compound; case; functional; remark; E_sol per Dy (bixbyite Dy₂O₃ → monoclinic ZrO₂) [eV per Dy]; doping-induced shift of the dopant-side vacuum level relative to the far-side vacuum level [eV]
slab model of the monoclinic ZrO₂ (-111) surface (P21/c, free-standing, 6 cation layers); Dy-doped in the top cation layer, 2 Dy on Zr sites and 1 oxygen vacancy per 44 Å², unpassivated; r²SCAN on r²SCAN+rVV10 geometries; not checked against measurements; -0.266; -0.98